First-principles data

crystal & symmetry & functional & computed bandgap [eV] \\
\hline
M-type lutetium orthotantalate & C2/c & r2SCAN & 4.62 \\